## Nb4Si3GeS4 [I-42m]
rVV10 results
remark: without LO-TO splitting
maximum zone-center phonon frequency (no LO-TO splitting): 440 cm-1